Computed values

- a-SiO2 with 4.1 surface OH sites per nm², band of the Si-O stretch of OH bonded to Si (mixed with the motion of the slab's own bonds; the higher in wavenumber of 2 such; one mode per cell) at the reacting site before the step O-H* + SiHCl3 → O-SiHCl2* + HCl, 1.5 nm² cell: GGA-PBEsol (remark: one small patch, and a learned potential made the glass) mean bond length ⟨r⟩ of the stretching bonds 1.629 Å
- amorphous oxide with a metal composition of In:Ga:Zn = 2:2:1, In atom (bonded to 6 O; to 5 O without the defect; 3.72 Å from the defect) at interstitial H (charge -1; as H on metal; nearest metals In at 1.7 Å, Ga at 2.5 Å, Ga at 2.6 Å, Ga at 3.3 Å and Ga at 3.3 Å): HSE06 on r²SCAN geometries (remark: such values missed their lab check, which had only other elements; a learned potential made the glass; the structure isn't a minimum in HSE06; usually not the lowest form at this charge) nuclear quadrupole interaction constant C_Q(¹¹⁵In) 124 MHz